Computed values

r²SCAN run on hexagonal Zr2Sb (space group No. 189) finished: imaginary part of the dielectric constant due to interband transitions at 0.5 eV = 42, imaginary part of the dielectric constant due to interband transitions at 0.75 eV = 36, imaginary part of the dielectric constant due to interband transitions at 1 eV = 29, imaginary part of the dielectric constant due to interband transitions at 1.25 eV = 42, imaginary part of the dielectric constant due to interband transitions at 1.5 eV = 39, imaginary part of the dielectric constant due to interband transitions at 2 eV = 19
r²SCAN run on cubic SnAgYSr (space group No. 216) finished: imaginary part of the dielectric constant due to interband transitions at 0.5 eV = 26, imaginary part of the dielectric constant due to interband transitions at 0.75 eV = 16, imaginary part of the dielectric constant due to interband transitions at 1 eV = 15, imaginary part of the dielectric constant due to interband transitions at 1.25 eV = 18, imaginary part of the dielectric constant due to interband transitions at 1.5 eV = 23, imaginary part of the dielectric constant due to interband transitions at 2 eV = 17
r²SCAN run on trigonal AlZn2Ni3 (space group No. 164) finished: imaginary part of the dielectric constant due to interband transitions at 0.5 eV = 24, imaginary part of the dielectric constant due to interband transitions at 0.75 eV = 9.5, imaginary part of the dielectric constant due to interband transitions at 1 eV = 9.4, imaginary part of the dielectric constant due to interband transitions at 1.25 eV = 11, imaginary part of the dielectric constant due to interband transitions at 1.5 eV = 13, imaginary part of the dielectric constant due to interband transitions at 2 eV = 11
r²SCAN run on monoclinic Zn5Pt2Sr5 (space group No. 12) finished: imaginary part of the dielectric constant due to interband transitions at 3 eV = 6.5, imaginary part of the dielectric constant due to interband transitions at 5 eV = 2.9
r²SCAN run on orthorhombic RhScSb (space group No. 62) finished: imaginary part of the dielectric constant due to interband transitions at 3 eV = 13, imaginary part of the dielectric constant due to interband transitions at 5 eV = 8.1
r²SCAN run on trigonal Al7GaAg4 (space group No. 164) finished: imaginary part of the dielectric constant due to interband transitions at 3 eV = 14, imaginary part of the dielectric constant due to interband transitions at 5 eV = 2.5
r²SCAN run on tetragonal GaZn4Au3La2 (space group No. 115) finished: imaginary part of the dielectric constant due to interband transitions at 0.5 eV = 95, imaginary part of the dielectric constant due to interband transitions at 0.75 eV = 55, imaginary part of the dielectric constant due to interband transitions at 1 eV = 34, imaginary part of the dielectric constant due to interband transitions at 1.25 eV = 29, imaginary part of the dielectric constant due to interband transitions at 1.5 eV = 22, imaginary part of the dielectric constant due to interband transitions at 2 eV = 14
r²SCAN run on tetragonal CrZrSi (space group No. 129) finished: imaginary part of the dielectric constant due to interband transitions at 0.5 eV = 31, imaginary part of the dielectric constant due to interband transitions at 0.75 eV = 22, imaginary part of the dielectric constant due to interband transitions at 1 eV = 28, imaginary part of the dielectric constant due to interband transitions at 1.25 eV = 32, imaginary part of the dielectric constant due to interband transitions at 1.5 eV = 27, imaginary part of the dielectric constant due to interband transitions at 2 eV = 20
r²SCAN run on orthorhombic Fe2MnB4 (space group No. 71) finished: imaginary part of the dielectric constant due to interband transitions at 3 eV = 12, imaginary part of the dielectric constant due to interband transitions at 5 eV = 8.0
r²SCAN run on tetragonal Zn5AgZr4 (space group No. 123) finished: imaginary part of the dielectric constant due to interband transitions at 0.5 eV = 52, imaginary part of the dielectric constant due to interband transitions at 0.75 eV = 54, imaginary part of the dielectric constant due to interband transitions at 1 eV = 42, imaginary part of the dielectric constant due to interband transitions at 1.25 eV = 36, imaginary part of the dielectric constant due to interband transitions at 1.5 eV = 28, imaginary part of the dielectric constant due to interband transitions at 2 eV = 23
r²SCAN run on hexagonal Rh2Mg5 (space group No. 194) finished: imaginary part of the dielectric constant due to interband transitions at 0.5 eV = 92, imaginary part of the dielectric constant due to interband transitions at 0.75 eV = 56, imaginary part of the dielectric constant due to interband transitions at 1 eV = 48, imaginary part of the dielectric constant due to interband transitions at 1.25 eV = 27, imaginary part of the dielectric constant due to interband transitions at 1.5 eV = 18, imaginary part of the dielectric constant due to interband transitions at 2 eV = 16
r²SCAN run on Zr5GeSb2 (space group I4/mcm) finished: imaginary part of the dielectric constant due to interband transitions at 3 eV = 12, imaginary part of the dielectric constant due to interband transitions at 5 eV = 11
r²SCAN run on Fe4Ir (space group I4/m) finished: imaginary part of the dielectric constant due to interband transitions at 3 eV = 17, imaginary part of the dielectric constant due to interband transitions at 5 eV = 6.8
r²SCAN run on hexagonal SnAuPdLa (space group No. 187) finished: imaginary part of the dielectric constant due to interband transitions at 3 eV = 11, imaginary part of the dielectric constant due to interband transitions at 5 eV = 8.3
r²SCAN+rVV10 run on orthorhombic Cu2BaSb4 (space group No. 70) finished: imaginary part of the dielectric constant due to interband transitions at 3 eV = 16, imaginary part of the dielectric constant due to interband transitions at 5 eV = 7.6
r²SCAN run on cubic IrMoTaZr (space group No. 216) finished: imaginary part of the dielectric constant due to interband transitions at 3 eV = 28, imaginary part of the dielectric constant due to interband transitions at 5 eV = 14
r²SCAN+rVV10 run on cubic BiBa4Te3 (space group No. 221) finished: imaginary part of the dielectric constant due to interband transitions at 3 eV = 3.6, imaginary part of the dielectric constant due to interband transitions at 5 eV = 7.2
r²SCAN run on YMo2SiC (space group Cmcm) finished: imaginary part of the dielectric constant due to interband transitions at 0.5 eV = 31, imaginary part of the dielectric constant due to interband transitions at 0.75 eV = 46, imaginary part of the dielectric constant due to interband transitions at 1 eV = 35, imaginary part of the dielectric constant due to interband transitions at 1.25 eV = 35, imaginary part of the dielectric constant due to interband transitions at 1.5 eV = 30, imaginary part of the dielectric constant due to interband transitions at 2 eV = 21
r²SCAN run on orthorhombic Al3Ir2Mg (space group No. 65) finished: imaginary part of the dielectric constant due to interband transitions at 0.5 eV = 30, imaginary part of the dielectric constant due to interband transitions at 0.75 eV = 8.4, imaginary part of the dielectric constant due to interband transitions at 1 eV = 4.6, imaginary part of the dielectric constant due to interband transitions at 1.25 eV = 3.7, imaginary part of the dielectric constant due to interband transitions at 1.5 eV = 3.2, imaginary part of the dielectric constant due to interband transitions at 2 eV = 3.8
r²SCAN run on tetragonal Zn3Sc2La (space group No. 123) finished: imaginary part of the dielectric constant due to interband transitions at 3 eV = 10, imaginary part of the dielectric constant due to interband transitions at 5 eV = 6.7
r²SCAN run on trigonal Hf3CPN (space group No. 164) finished: imaginary part of the dielectric constant due to interband transitions at 0.5 eV = 64, imaginary part of the dielectric constant due to interband transitions at 0.75 eV = 48, imaginary part of the dielectric constant due to interband transitions at 1 eV = 35, imaginary part of the dielectric constant due to interband transitions at 1.25 eV = 30, imaginary part of the dielectric constant due to interband transitions at 1.5 eV = 35, imaginary part of the dielectric constant due to interband transitions at 2 eV = 13
r²SCAN run on cubic Ru2TaMg (space group No. 225) finished: imaginary part of the dielectric constant due to interband transitions at 0.5 eV = 91, imaginary part of the dielectric constant due to interband transitions at 0.75 eV = 18, imaginary part of the dielectric constant due to interband transitions at 1 eV = 8.0, imaginary part of the dielectric constant due to interband transitions at 1.25 eV = 12, imaginary part of the dielectric constant due to interband transitions at 1.5 eV = 12, imaginary part of the dielectric constant due to interband transitions at 2 eV = 23
r²SCAN run on monoclinic Pt2BaSbAs (space group No. 11) finished: imaginary part of the dielectric constant due to interband transitions at 0.5 eV = 45, imaginary part of the dielectric constant due to interband transitions at 0.75 eV = 27, imaginary part of the dielectric constant due to interband transitions at 1 eV = 23, imaginary part of the dielectric constant due to interband transitions at 1.25 eV = 24, imaginary part of the dielectric constant due to interband transitions at 1.5 eV = 19, imaginary part of the dielectric constant due to interband transitions at 2 eV = 11
r²SCAN+rVV10 run on orthorhombic AgBa4Te3 (space group No. 47) finished: imaginary part of the dielectric constant due to interband transitions at 0.5 eV = 3.2, imaginary part of the dielectric constant due to interband transitions at 0.75 eV = 3.0, imaginary part of the dielectric constant due to interband transitions at 1 eV = 1.7, imaginary part of the dielectric constant due to interband transitions at 1.25 eV = 1.1, imaginary part of the dielectric constant due to interband transitions at 1.5 eV = 0.81, imaginary part of the dielectric constant due to interband transitions at 2 eV = 0.55